First-principles data

H/W(110) at a coverage of 4.7 atoms/nm², recoil ejection of WH from the surface, outward-normal kick to the whole WH group incl. shared ligands, 10 W-W, 1 W-H and 2 H-W bonds to the surface, W 1.11 Å below the highest atom, 0.85 nm² cell, 0 K, single trajectory at 11.4 eV recoil, departing fragment = kicked atoms plus ligands still attached, minus any that broke away
functional: r2SCAN molecular dynamics
kinetic energy of the departing fragment along the normal (at 16.19 fs): 10.00 eV
kinetic energy of the departing fragment along the normal (at 31.59 fs): 8.34 eV
kinetic energy of the departing fragment along the normal (at 48.84 fs): 6.70 eV
kinetic energy of the departing fragment along the normal (at 70.84 fs): 4.71 eV
kinetic energy of the departing fragment along the normal (at 95.04 fs): 3.09 eV
kinetic energy of the departing fragment along the normal (at 125.43 fs): 1.94 eV

α-phase Al2O3(0001), bare before modification, O replaced by 2 F, 7.3 per nm², recoil ejection of AlF from the surface, single trajectory, E_recoil = 8.921 eV, AlF with its bridging ligands kicked collectively along the outward normal, 2 Al–O + 3 Al–F + 1 F–Al bonds to the surface, Al depth 1.30 Å below the top atom, cell area 1.37 nm², 0 K, leaving fragment = kicked atoms + ligands still attached − any lost
functional: r2SCAN molecular dynamics
remark: may be off, as the trajectory didn't conserve energy well
kinetic energy of the departing fragment along the normal (at 119.73 fs): 0.43 eV
kinetic energy of the departing fragment along the normal (at 210.29 fs): 0.02 eV

initially bare Al(110), then modified (added O: 4.4 per nm²), recoil ejection of AlO from the surface, kick along the outward normal to the group AlO as a whole with ligands that it shared with its neighbours, which has 1 Al-Al, 3 Al-O and 1 O-Al bonds to the surface and whose Al lies 0.94 Å below the highest atom, 0.90 nm² cell at 0 K, one trajectory after a recoil of 11.85 eV, the departing fragment being the kicked atoms with any ligands that hung on them, less any that have broken away
functional: r2SCAN molecular dynamics
kinetic energy of the departing fragment along the normal (at 108.25 fs): 0.40 eV
kinetic energy of the departing fragment along the normal (at 178.38 fs): 0.05 eV
kinetic energy of the departing fragment along the normal (at 206.05 fs): 1.14 eV
kinetic energy of the departing fragment along the normal (at 235.59 fs): 1.13 eV
kinetic energy of the departing fragment along the normal (at 259.22 fs): 0.26 eV

amorphous SiO2 with 4.1 Si-CH3 per nm², recoil ejection of Si(CH3) from the surface, kick along the outward normal to the group Si(CH3) as a whole, which has 3 Si-O bonds to the surface and whose Si lies 2.25 Å below the highest atom, 1.45 nm² cell at 0 K, one trajectory after a recoil of 30.63 eV, the departing fragment being the kicked atoms with any ligands that hung on them, less any that have broken away
functional: r2SCAN molecular dynamics
remark: a learned potential made the glass
kinetic energy of the departing fragment along the normal (at 42.14 fs): 4.97 eV

monoclinic HfO2(-111), starting from the bare surface, with 2 Br put in place of O at 3.1 per nm², recoil ejection of HfBr2 from the surface, one trajectory at a recoil energy of 30.62 eV, collective outward-normal kick to HfBr2 including bridging ligands, 4 Hf-O and 3 Br-Hf surface bonds, Hf 2.50 Å below the highest atom, 1.31 nm² cell, 0 K, departing species defined as the kicked atoms and any ligands hanging on them, excluding any that split off
functional: r2SCAN molecular dynamics
kinetic energy of the departing fragment along the normal (at 114 fs): 6.82 eV
kinetic energy of the departing fragment along the normal (at 137.74 fs): 6.23 eV
kinetic energy of the departing fragment along the normal (at 168.04 fs): 4.77 eV
kinetic energy of the departing fragment along the normal (at 197.65 fs): 3.61 eV
kinetic energy of the departing fragment along the normal (at 233.07 fs): 3.09 eV
kinetic energy of the departing fragment along the normal (at 271.27 fs): 2.70 eV

rearranged form of fluorinated β-Ga2O3(010), with terminal F and bridging F, recoil ejection of GaF from the surface, single trajectory, E_recoil = 14.49 eV, GaF with its bridging ligands kicked collectively along the outward normal, 2 Ga–O + 3 Ga–F + 1 F–Ga bonds to the surface, Ga depth 1.57 Å below the top atom, cell area 1.37 nm², 0 K, leaving fragment = kicked atoms + ligands still attached − any lost
functional: r2SCAN molecular dynamics
kinetic energy of the departing fragment along the normal (at 9.47 fs): 12.55 eV
kinetic energy of the departing fragment along the normal (at 20.1 fs): 9.69 eV
kinetic energy of the departing fragment along the normal (at 32.06 fs): 7.56 eV
kinetic energy of the departing fragment along the normal (at 44.54 fs): 5.50 eV
kinetic energy of the departing fragment along the normal (at 62.05 fs): 2.83 eV
kinetic energy of the departing fragment along the normal (at 83.26 fs): 1.90 eV

O-modified Ge(100) (1.6 O atoms/nm² added to the clean p(2×2) buckled-dimer surface), recoil ejection of Ge from the surface, kick along the outward normal to the Ge atom, which has 3 Ge-Ge and 2 Ge-O bonds to the surface and lies 0.82 Å below the highest atom, 1.28 nm² cell at 0 K, one trajectory after a recoil of 5.984 eV, the departing fragment being the kicked atoms with any ligands that hung on them, less any that have broken away
functional: r2SCAN molecular dynamics
kinetic energy of the departing fragment along the normal (at 146.99 fs): 0.49 eV
kinetic energy of the departing fragment along the normal (at 197.99 fs): 0.31 eV
kinetic energy of the departing fragment along the normal (at 257.98 fs): 0.22 eV